Simulation summary

| Crystal | Symmetry | Case | Functional | Remark | Result | measured |
|---|---|---|---|---|---|---|
| SnSi₅C₃Ge₃ | Pmm2 | - | HSE06 | - | average DOS within approximately ±0.4 eV of the Fermi level 0.046 states/eV per atom | - |
| SrTiF6 | R-3m | (11-20) surface, 14.3 Å film | HSE06 | - | computed minimum direct band gap 6.805 eV | - |
| BaPd₂Ga | P6₃/mmc | (10-10) slab, 11.4 Å film | PET-OMat-S (machine-learned potential) | - | surface energy σ 0.93 J m-2 | - |
| CsPd₂F₅ | C2/m | neutral interstitial fluorine, 32-atom cell | WC | doubtful: the cells may differ in a second way, such as a distortion that only some of them made, so their differences needn't come from the stated change | average DOS within approximately ±0.4 eV of the Fermi level 0.495 states/eV per atom | - |
| Cu₂Te | Cmcm | nanosheet, 2 layers | HSE06+D3(BJ) | doubtful: the k-mesh, or the interpolation on it, may be too coarse | average DOS within approximately ±0.2 eV of the Fermi level 0.468 states/eV per atom | - |
| Cs₄Ca₂Cl₄IBr₃ | Amm2 | - | HSE06 | - | computed energy gap 5.46 eV | - |
| LaPt4Ge12 | Im-3 | neutral C interstitial, 34-atom cell, from the pure elements | OFR2 | doubtful: it includes the strain energy of another functional's geometry | E_form 2.29 eV | - |
| alpha-PbO2-type GeO2 | Pbcn | - | HSE06 | - | computed widest gap in the density of states around EF 4.071 eV; computed occupied-unoccupied gap 4.071 eV | GeO2 (amorphous): optical gap 5.63 eV |
| CuBiO₃ | P2₁/c | (001) slab, 8.4 Å film | r²SCAN+D3(BJ)-ATM | - | electron affinity χ 4.86 eV | - |
| LaSmN2 | P4/mmm | - | r2SCAN | - | net magnetization 1.25 Bohr magnetons per atom | - |
| RuNi₄Al₅ | P4/mmm | - | PBEsol | - | wavenumber of the lowest-lying optical phonon at the Brillouin zone centre (negative if imaginary) 93.02 cm⁻¹ | - |
| Te₂AsPS | C2/m | - | HSE06+D3(BJ) | - | electron band mass 0.14 m_0 | - |